Calculated properties

an M-phase (P21/c) HfO2 (100) film with 3 layers of metal ions and vacuum on both sides (without adsorbed species) was studied in r2SCAN+rVV10 (remark: the same calculation in HSE06 missed its lab check; it may have no barrier to the lower form; only metastable; the k-mesh can miss a band edge), where its E_vac − E_VBM(bulk) on the side with the higher vacuum level equals 8.08 eV and its bulk-based ionization potential (IP) of the surface with lower E_vac equals 6.95 eV.
Zr(NEtMe)4 adsorbed on Si(111), with one H on each top Si atom (adsorbed as the whole molecule, 0.65 per square nanometre) was studied in rev-vdW-DF2//r2SCAN+rVV10 (remark: not checked against measurements), where its ΔE_ads (negative means binding) equals -0.67 eV.
An O atom (bonded to 1 In, 1 Ga and 2 Zn; 3.92 Å from the defect) at an O vacancy (charge +2; the missing O was bonded to 1 Ga and 2 Zn; nearest metals Zn at 2.0 Å, Ga at 2.1 Å, Zn at 2.3 Å, In at 3.5 Å and Ga at 3.6 Å) in amorphous In-Ga-Zn-O (In:Ga:Zn = 4:2:3) was studied in LAK on r2SCAN geometries (remark: such values missed their lab check; a learned potential made the glass), where its NQCC C_Q for ¹⁷O equals -2.40 MHz.
Within CCSD(T)//ωB97X-D3(BJ), gaseous CrO2H2 (name: dihydridodioxochromium) (remark: not checked against measurements; spin-contaminated) is found to have a vertical ionization potential of 12.46 eV.
Within HSE06 on r2SCAN geometries, an In atom (neighbours O at 2.08, 2.12, 2.14, 2.14 and 2.20 Å; nearest metal Zn at 3.24 Å; 4.13 Å from the defect) at interstitial H (charge 0; as H on metal; nearest metals Zn at 1.7 Å, Zn at 1.7 Å, Ga at 2.5 Å, Zn at 2.9 Å and In at 3.4 Å) in amorphous In-Ga-Zn-O (In:Ga:Zn = 1:3:6) (remark: a learned potential made the glass; the structure isn't a minimum in HSE06; this form is never the stable one in HSE06) is found to have a Ns↑ − Ns↓ in the atom's PAW sphere of -0.001 electrons, a p-electron spin moment of the atom within its PAW sphere of 0.001 electrons and a net spin of d character in the atom's projector augmented-wave sphere of 0.001 electrons.
Within transition-state theory on r2SCAN+rVV10, the reaction O-[C3H9Si]* + Ru(EtCp)2 → O-Ru(EtCp)* + [C3H9Si]EtCp (Ru(EtCp)2 = bis(ethylcyclopentadienyl)ruthenium) at a full inhibitor layer of hexamethyldisilazane (bound by SiMe3(NHSiMe3) + H* → SiC3H9* + SiC3H11N; 0.7 per nm²) on methyl-functionalized amorphous SiO2 (model of SiOCH) with 2.8 Si-CH3/nm² and 1.4 OH/nm² (supercell area 1.45 nm², p_gas = 10 Pa) (remark: not checked against measurements; from a constrained structure, not a true saddle; one patch of a glass that a learned potential made; the final products' energy is unknown; the slab may have a lower form; with estimated vibrations) is found to have a lg(r_net / s⁻¹) per site, competing pathways excluded, T = 150 °C of -44.5, a lg(r_net / s⁻¹) per site, competing pathways excluded, T = 250 °C of -36.2 and a lg(r_net / s⁻¹) per site, competing pathways excluded, T = 350 °C of -30.6.
Within B2GP-PLYP-D3(BJ)//ωB97X-D3(BJ), the gas-phase ion-pair formation e⁻ + iPrNH2 → CH3CHNH2⁺ + CH3⁻ + e⁻ (parent molecule: isopropylamine) (remark: not checked against measurements) is found to have a reaction threshold energy from thermochemistry at 0 K of 9.08 eV.
A F_O center in HZO in Pc (polar orthorhombic phase, Hf and Zr in alternate (001) planes, charge 0, spin 1/2, on the O site with 1 Hf and 2 Zr at a mean 2.11 Å, about C1 symmetry, nucleus: Zr with 6 O at 2.11 to 2.39 Å and 1 F at 2.20 Å, with the most spin) was studied in PBEsol on HSE06 geometries (remark: not checked against measurements), where its ⁹¹Zr quadrupole coupling constant CQ equals 23.8 MHz.
Within PBEsol, perovskite-structured LaAlO3 ((111) epitaxial film at a biaxial misfit strain of -2%, C2/m phase) (remark: not checked against measurements) is found to have a calculated band gap Eg of 3.7 eV.
Within r2SCAN + Kubo-Greenwood on PBEsol geometries, randomly placed Nb vacancies in Al3Nb in I4/mmm (D022 structure, 3.1 per 100 lattice sites, or 12% of the Nb sites, atoms at rest, averaged over directions) (remark: not checked against measurements; the true value may be far higher, owing to localization; the host has few or slow carriers, so it may be off severalfold) is found to have a ρ_res of 452 micro-ohm cm and a concentration-normalised residual resistivity of the defects of 140 μΩ cm per % of sites.
Within r2SCAN on r2SCAN+rVV10 geometries, a surface Al atom (bonded to 6 Ru and 3 Al, and to In of the adsorbate; 0.2 Å below the adsorbate-free surface's top heavy atom) beside intact adsorbed InMe3 on bare RuAl(110) (coverage 1.00 per nm²) (remark: at best metastable, as a reacted form is lower) is found to have a net Bader charge of the aluminum atom in the ground state of 1.72 e and an atoms-in-molecules (AIM) charge on Al with the core vacancy present and its charge counted of 0.24 e.
Within r2SCAN+rVV10//rev-vdW-DF2, the Rh(CF3C(O)CC(CF3)O)(CO)2 surface species on the (211) facet of Rh (remark: the same calculation in rev-vdW-DF2 missed its lab check; the slab's lower magnetic state isn't used) is found to have a ΔEf (vs. Rh(s), CH4(g), H2O(g), HF(g), H2(g)) of 11.33 eV.
Within RPBE//rev-vdW-DF2, Ti(CH3CH(CH2)CH3)I3* → Ti(CH3C(CH2)CH3)I3* + H* on the Al-terminated Al3Ti(110) surface (remark: further bonds break past the saddle) is found to have an Ea from the adsorbed reactant of 1.39 eV.
Within DD-PBE0, F_O in amorphous In-Zn oxide (In:Zn = 2:1) (on a host O site, original nearest neighbours Zn (1.89 Å), Zn (1.98 Å), In (2.15 Å) and In (2.18 Å)) (remark: a learned potential made the glass; not checked against measurements; one site in one model) is found to have a trap depth Ec − Et (+1/−1) of -0.87 eV.
cadmium-doped HfO2 in the polar Pca2_1 phase, Cd on 3.12% of cation sites with compensating V_O on 1.56% of O sites (fully relaxed, one Hf31CdO63 special quasirandom structure (SQS), single-domain, x_1 along the long axis and x_3 along P, with P referenced to fluorite) was studied in PBEsol (remark: not checked against measurements), where its 33 component of the piezoelectric stress tensor e equals -1.19 C/m2, its 31 component of the piezoelectric stress tensor e equals -1.36 C/m2, its 32 component of the piezoelectric stress tensor e equals -1.37 C/m2, its 15 component of the piezoelectric stress tensor e equals -0.18 C/m2 and its 24 component of the piezoelectric stress tensor e equals 0.62 C/m2.
An O atom (bonded to 1 In, 1 Ga and 2 Zn; 2.50 Å from the defect) at an O vacancy (charge +2; the missing O was bonded to 1 In, 2 Ga and 1 Zn; nearest metals In at 2.3 Å, Zn at 2.3 Å, Ga at 2.4 Å, Ga at 2.7 Å and Ga at 2.9 Å) in InGaZnO4 in the amorphous state was studied in HSE06 on r2SCAN geometries (remark: such values missed their lab check; a learned potential made the glass; includes a lasting rearrangement of the glass), where its NQCC C_Q for ¹⁷O equals -3.05 MHz.
the protonolysis reaction TiF4(g) + N2H4(g) → Ti(NH2NH)F3(g) + HF(g) was studied in transition-state theory with Eckart tunneling on r2SCAN-D4//ωB97X-D3(BJ) (remark: the same calculation in ωB97M-V missed its lab check on rates), where its log10 k at 100 °C (high-pressure limit, k in cm³ molecule⁻¹ s⁻¹) equals -17.8, its log10 k at 200 °C (high-pressure limit, k in cm³ molecule⁻¹ s⁻¹) equals -17.0, its log10 k at 300 °C (high-pressure limit, k in cm³ molecule⁻¹ s⁻¹) equals -16.4 and its log10 k at 400 °C (high-pressure limit, k in cm³ molecule⁻¹ s⁻¹) equals -15.9.
zinc-blende-type Al0.67Sc0.33N alloyed with Lu at a cation fraction of 8.33% (zero pressure, one Al28Sc16Lu4N48 SQS) was studied in PBEsol (remark: not checked against measurements), where its unit-cell dimension a equals 4.590 angstrom.
one Mo atom on free-standing pristine monolayer 1H-WSe2, at 6% biaxial tension (where it lands) was studied in r2SCAN+rVV10 (remark: the spin state depends on the k-mesh), where its site-projected moment of Mo (Hirshfeld scheme) equals 3.84 μB and its net magnetic moment (spin) equals 4 μB.
Within r2SCAN-D4//ωB97X-D3(BJ), the capture of a free electron by vapor-phase AsCl2(NCO) with dissociation to AsCl2⁻ + NCO (remark: not checked against measurements; a ground state's spin is unsure) is found to have a reaction threshold energy from thermochemistry at 0 K of 1.53 eV.
An In_As center in monoclinic arsenic triselenide (4e Wyckoff site, 3 Se neighbours, mean distance 2.42 Å) was studied in HSE06 (remark: a charge may not be stable; a lower state may be missing), where its trap level Et − Ev (−1/−2) equals 1.93 eV and its trap depth Ec − Et (−1/−2) equals 0.12 eV.
A Cl atom (bonded to Ru of the surface) of reacted Cl2 (split into 2 × Cl (on Ru)) on H/Ru(0001) (1 ML, fcc hollow) (θ = 0.99 nm⁻²) was studied in PBEsol ΔSCF on r2SCAN+rVV10 geometries (remark: not checked against measurements; other products may be lower), where its Cl 2p3/2 binding energy shift relative to Cl bonded to Cl in gas-phase Cl2, after adding the work function of the adsorbate-free surface equals -6.21 eV.
the bond scission of adsorbed AlH2Br that gives AlHBr* and H* on tungsten (110) was studied in RPBE//rev-vdW-DF2 (remark: this method puts whole depositions too far uphill), where its reaction energy with each species adsorbed separately equals -0.19 eV.
Within rev-vdW-DF2//r2SCAN+rVV10, the reaction MoCl5 → MoCl4* + Cl* at a full inhibitor layer of (dimethylamino)trimethylsilane (bound by SiMe3(NMe2) → SiC3H9* + C2H6N*; 1.3 per nm²) on bare C54 TiSi2(001) surface (1.57 nm² of surface per supercell) (remark: not checked against measurements; other bonds change too; the slab has a lower form) is found to have an E(adsorbed products) − E(separated reactants) of -5.84 eV.